[rev-vdW-DF2] tetragonal Al2GaInSb4 in P-42m, tetragonal, Sn_In, 1 in 6 (remark: doubtful: the cell isn't fully relaxed): substitution energy = 0.21 eV
[r2SCAN+rVV10] hexagonal InYO3 in P6_3cm, hexagonal, Cu_In, 1 in 6 (remark: doubtful: it includes the strain energy of another functional's geometry): substitution energy = 3.57 eV
[HSE06] monoclinic Al2InN2As in Cm, monoclinic, S_N (site 1 of 4), 1 in 12: substitution energy = -0.24 eV
[PET-OMat-S+D3(BJ) (machine-learned potential)] Y2CI2, Sc substituting for Y in a sheet, 1 in 14: substitution energy = 0.35 eV
[optB88-vdW] rock-salt ScSe, Bi_Sc, 1 in 16 (remark: doubtful: it includes the strain energy of another functional's geometry): substitution energy = 5.27 eV
[HSE06] tetragonal CuBO2 in I-42d, tetragonal, In_B, 1 in 10 (remark: doubtful: it includes the strain energy of another functional's geometry): substitution energy = 3.87 eV
[r²SCAN] orthorhombic Cd3Se2Te in Fdd2, orthorhombic, S_Se (site 2 of 3), 1 in 8: substitution energy = -0.08 eV
[optB88-vdW] cubic AlPt3 in Pm-3m, cubic, Cd_Al, 1 in 8: substitution energy = 2.08 eV
[vdW-DF-C09] NiAs-type PdTe, Hf_Pd, 1 in 16 (remark: doubtful: it includes the strain energy of another functional's geometry): substitution energy = -0.62 eV
[PBEsol] tetragonal CuNa5O2S in P4/mmm, tetragonal, Mg_Cu, 1 in 4: substitution energy = -0.58 eV
[r²SCAN] K2PdF4 in P4/mmm, O substituting for F, 1 in 16: substitution energy = 2.83 eV
[PET-MAD-S 1.6 (machine-learned potential)] tetragonal Zr3Te in P4/mmm, tetragonal, P_Te, 1 in 8: substitution energy = -0.14 eV
[HSE06] FeSi in Pm-3m, Bi substituting for Si, 1 in 16: substitution energy = 6.84 eV
[BLYP] trigonal Al3Ga2NiSc3 in P31m, trigonal, Cd_Ga, 1 in 6 (remark: doubtful: it includes the strain energy of another functional's geometry): substitution energy = 1.09 eV
[HSE06] cubic Sn2La6NO in Fm-3m, cubic, C_O, 1 in 4: substitution energy = 5.32 eV
[TM] LaYAgAl in P4mm, Pb substituting for Al, 1 in 8 (remark: doubtful: it includes the strain energy of another functional's geometry): substitution energy = -0.32 eV